Compound	Space group	Case	Method	Remark	Result
Al1 Au1	P4/nmm	neutral Vac_Au, 32-atom cell, Al-rich growth conditions	MACE-MPA-0 (machine-learned potential)	-	ΔEf 0.55 eV
Cd1 Sn3 Te4	P4/mmm	(110) facet, d_slab = 12.4 Å	TASK	doubtful	density of states N(E) averaged over approximately EF ± 0.2 eV 0.040 states/eV per atom
Cu2 Hg1 S2 Se2 Si1	Fmm2	-	PET-OMAD-S (machine-learned potential)	-	lowest q = 0 optical phonon frequency ν_opt (minus sign if imaginary) 35.21 cm⁻¹
Ag4 Ca3 Mg7	C2/m	-	PBEsol	-	density of states N(E) averaged over approximately EF ± 0.4 eV 0.533 states/eV per atom